- HgIBr (Pmc21): r2SCAN+rVV10 volume 35.9 Å³ per atom
- rhombohedral TiPaAcBaO6 (No. 146): r2SCAN volume 15.2 Å³ per atom
- rhombohedral RuCrCl6 (No. 146): r2SCAN+U volume 23.6 Å³ per atom
- CuCo4O5 (P-1): r2SCAN+U volume 9.8 Å³ per atom
- GdCBr (C2/m): r2SCAN+rVV10 volume 22.1 Å³ per atom
- orthorhombic Ti2BiNaO6 (No. 38): r2SCAN+rVV10 volume 11.7 Å³ per atom
- tetragonal MnCuCs2F6 (No. 139): r2SCAN+U volume 16.4 Å³ per atom
- orthorhombic MoMnTeO6 (No. 18): r2SCAN+U+rVV10 volume 13.3 Å³ per atom